Calculated properties

compound, symmetry, system, theory, remark, result
Au2HfS2Se, C2/m, -, r2SCAN, -, electron band mass 0.54 m_e
Zr2CaBaO6, Amm2, -, WC, -, cell volume per atom 14.4 Å³ per atom
TiTaCo5Pt, Pmm2, -, HSE06, -, heat of formation 0.00 eV per atom
SiGeO4, Cmmm, -, PBEsol, -, heat of formation -2.28 eV per atom
NiPd3Ir, Cm, -, PBEsol+DMFT, -, largest paramagnetic-state d-shell local moment at long times 0.299 Bohr magnetons; largest unscreened (instantaneous) d-shell local moment 1.053 Bohr magnetons; quasiparticle mass renormalization 1.335
Ni7FeB4, Cmm2, +3% [001]/[010] shear strain, r2SCAN, -, electronic DOS in a window of about ±0.4 eV centered on the Fermi energy 0.625 states/eV per atom; spin polarization ratio near the Fermi energy -17.67 %; largest on-site spin moment 2.425 Bohr magnetons
Sc2SSe2, R3m, -, rev-vdW-DF2, -, C13 13.37 GPa; C33 46.01 GPa; C44 10.73 GPa; ν_VRH 0.255
In3HgZn2Ba6, Immm, +6.75% [010]/[100] shear strain, rev-vdW-DF2, -, electronic DOS in a window of about ±0.4 eV centered on the Fermi energy 0.764 states/eV per atom
GaInP2, P3m1, -, PBEsol, -, heat of formation -0.26 eV per atom
Ga7AlN4P4, P3m1, +2.25% shear strain between [0001] and [11-20], PBEsol, -, E_strain 1.220 meV atom⁻¹; shear stress τ 1.122 GPa
RhCo3N, Pm-3m, -, PET-OMat-S (machine-learned potential), -, cell volume per atom 10.8 Å³ per atom
Al3In3Sb2As4, P3m1, -, MACE-MPA-0 (machine-learned potential), without LO-TO splitting, highest optical phonon frequency at Γ 337 cm^-1
W2Nb, Fd-3m, -, r2SCAN, -, crystal density 14.60 g/cc; mean NN distance 2.798 Å; lattice constant a 7.484 Å; mean distance d_avg of the 16 nearest atoms from the Nb site 3.137 Å
RhSi2, Fm-3m, -, HSE06, -, electronic DOS in a window of about ±0.2 eV centered on the Fermi energy 0.283 states/eV per atom; mean Fermi velocity ⟨v_F⟩ 10.09 10⁵ m/s
TaAl2C2, Immm, -, HSE06, -, bulk modulus B 197 GPa
PbCdSn2Se4, Cmmm, -, PBEsol, -, cell volume per atom 25.8 Å³ per atom
Hg2PbSe2Te, Immm, -, r2SCAN, -, crystal density 8.971 g/cc; mean NN distance 2.858 Å; lattice constant a 4.149 Å; b-axis lattice constant 6.427 Å; c-axis lattice parameter 12.41 Å; mean distance d_avg of the 6 nearest atoms from the Hg site 2.999 Å
tetrapotassium cadmium hexachloride, R-3c, biaxially strained by +3% in the (0001) plane, r2SCAN, -, E_strain 4.778 meV atom⁻¹; average in-plane stress (tensile positive) 0.987 GPa
Ni4PtRuSi6, Pmm2, -, optB88-vdW, -, electronic DOS in a window of about ±0.4 eV centered on the Fermi energy 0.270 states/eV per atom
Au5TiAs, P4/mmm, -, r2SCAN, -, heat of formation -0.05 eV per atom
Rh4Cu2In2BC, I4/mmm, -, PET-OMat-S (machine-learned potential), -, softest optical mode frequency at q = 0 (negative if unstable) 49.64 cm^-1
Ge5Si7C4, Pm, -, MACE-MPA-0 (machine-learned potential), -, softest optical mode frequency at q = 0 (negative if unstable) 76.33 cm^-1
Zn2CoMn, I4/mmm, at 3 GPa, r2SCAN+rVV10, -, electronic DOS in a window of about ±0.2 eV centered on the Fermi energy 0.268 states/eV per atom; mean Fermi velocity ⟨v_F⟩ 7.180 10⁵ m/s; spin polarization ratio near the Fermi energy -9.53 %; largest on-site spin moment 3.624 Bohr magnetons
Sn2IrU, Immm, -, MS1, doubtful: it includes the strain energy of another functional's geometry, heat of formation -0.17 eV per atom